Computed values

Formula, Space group, System, Functional, Remark, Result
triclinic S₂Se₂Te₂Zr₃, No. 1, "P1-ordered, unlike-pair fraction 60%", HSE06+D3(BJ), doubtful: it includes the strain energy of another functional's geometry, formation energy per atom -1.4 eV per atom
tetragonal Al₄As₃Sb, No. 115, -, vdW-DF3-opt2, -, atomic volume 25 Å3/atom
monoclinic Ga₂Mg₃P₄, No. 15, at 6 GPa, vdW-DF3-opt1, -, hole effective mass mh* harmonically averaged over directions 0.564 m0
tetragonal Al₆CaPd, No. 123, -, r²SCAN, -, reflectance (589 nm) 54.24 %; refractive index at a wavelength of 589 nm 3.849; imaginary refractive index (589 nm) 3.183; refractive index at a wavelength of 193 nm 0.759; imaginary refractive index (193 nm) 1.942